Computed values

Ag2Te3 (space group Immm, #71)
functional: r2SCAN+rVV10
reflectance (450 nm): 55 %
reflectance (550 nm): 69 %
reflectance (633 nm): 71 %
reflectance (650 nm): 71 %

Au2Ga2Zn (space group P-3m1, #164)
functional: r2SCAN meta-GGA
reflectance (450 nm): 68 %
reflectance (550 nm): 66 %
reflectance (633 nm): 63 %
reflectance (650 nm): 62 %

C2PSZr4 (space group P-6m2, #187)
functional: r2SCAN meta-GGA
reflectance (450 nm): 43 %
reflectance (550 nm): 37 %
reflectance (633 nm): 45 %
reflectance (650 nm): 47 %

Be15Cu2Hf2 (space group R-3m, #166)
functional: r2SCAN meta-GGA
reflectance (450 nm): 49 %
reflectance (550 nm): 49 %
reflectance (633 nm): 56 %
reflectance (650 nm): 56 %

Ga4IrRhSc2 (space group Amm2, #38)
functional: r2SCAN meta-GGA
reflectance (450 nm): 47 %
reflectance (550 nm): 47 %
reflectance (633 nm): 57 %
reflectance (650 nm): 57 %

Ni (space group P6_3/mmc, #194)
functional: r2SCAN meta-GGA
reflectance (450 nm): 71 %
reflectance (550 nm): 69 %
reflectance (633 nm): 71 %
reflectance (650 nm): 70 %

InMg15 (space group P-6m2, #187)
functional: r2SCAN meta-GGA
reflectance (450 nm): 91 %
reflectance (550 nm): 90 %
reflectance (633 nm): 90 %
reflectance (650 nm): 90 %

CuYZn2 (space group Cmcm, #63)
functional: r2SCAN meta-GGA
reflectance (450 nm): 59 %
reflectance (550 nm): 55 %
reflectance (633 nm): 57 %
reflectance (650 nm): 57 %

AuBa2NRh (space group P4/mmm, #123)
functional: r2SCAN+rVV10
reflectance (450 nm): 38 %
reflectance (550 nm): 43 %
reflectance (633 nm): 48 %
reflectance (650 nm): 49 %

La3Ir2PtZn3 (space group P-62m)
functional: r2SCAN meta-GGA
reflectance (450 nm): 52 %
reflectance (550 nm): 54 %
reflectance (633 nm): 57 %
reflectance (650 nm): 58 %

Ru2FeSi (space group Fm-3m)
functional: r2SCAN meta-GGA
reflectance (450 nm): 60 %
reflectance (550 nm): 54 %
reflectance (633 nm): 54 %
reflectance (650 nm): 54 %

As2BiPd (space group C2/m, #12)
functional: r2SCAN meta-GGA
reflectance (450 nm): 57 %
reflectance (550 nm): 56 %
reflectance (633 nm): 55 %
reflectance (650 nm): 55 %

HfTa5W6 (space group Immm, #71)
functional: r2SCAN meta-GGA
reflectance (450 nm): 46 %
reflectance (550 nm): 46 %
reflectance (633 nm): 51 %
reflectance (650 nm): 53 %

Sc3Zn2Ga (space group P4/mmm)
functional: r2SCAN meta-GGA
reflectance (450 nm): 48 %
reflectance (550 nm): 54 %
reflectance (633 nm): 56 %
reflectance (650 nm): 56 %

BaGe3 (space group P6_3/mmc, #194)
functional: r2SCAN meta-GGA
reflectance (450 nm): 54 %
reflectance (550 nm): 53 %
reflectance (633 nm): 52 %
reflectance (650 nm): 52 %

Ge3Sc5 (space group P6_3/mcm, #193)
functional: r2SCAN meta-GGA
reflectance (450 nm): 46 %
reflectance (550 nm): 52 %
reflectance (633 nm): 51 %
reflectance (650 nm): 51 %

La3Rh2 (space group R-3c, #167)
functional: r2SCAN meta-GGA
reflectance (450 nm): 47 %
reflectance (550 nm): 49 %
reflectance (633 nm): 48 %
reflectance (650 nm): 49 %

Al4Cu3Y2Zn (space group P-4m2, #115)
functional: r2SCAN meta-GGA
reflectance (450 nm): 47 %
reflectance (550 nm): 39 %
reflectance (633 nm): 49 %
reflectance (650 nm): 56 %

AlB2Mg2Rh5 (space group P4/mbm, #127)
functional: r2SCAN meta-GGA
reflectance (450 nm): 46 %
reflectance (550 nm): 46 %
reflectance (633 nm): 49 %
reflectance (650 nm): 49 %

NiPTa2 (space group Amm2, #38)
functional: r2SCAN meta-GGA
reflectance (450 nm): 49 %
reflectance (550 nm): 55 %
reflectance (633 nm): 54 %
reflectance (650 nm): 54 %

InNiZn2 (space group Cmcm, #63)
functional: r2SCAN meta-GGA
reflectance (450 nm): 63 %
reflectance (550 nm): 60 %
reflectance (633 nm): 63 %
reflectance (650 nm): 64 %

BaSrSnGe (space group Amm2)
functional: r2SCAN meta-GGA
reflectance (450 nm): 45 %
reflectance (550 nm): 42 %
reflectance (633 nm): 43 %
reflectance (650 nm): 42 %

Pd4Sr3Zn4 (space group Immm, #71)
functional: r2SCAN meta-GGA
reflectance (450 nm): 50 %
reflectance (550 nm): 63 %
reflectance (633 nm): 61 %
reflectance (650 nm): 61 %

Ga2La2Y (space group P4/mbm, #127)
functional: r2SCAN meta-GGA
reflectance (450 nm): 51 %
reflectance (550 nm): 47 %
reflectance (633 nm): 49 %
reflectance (650 nm): 53 %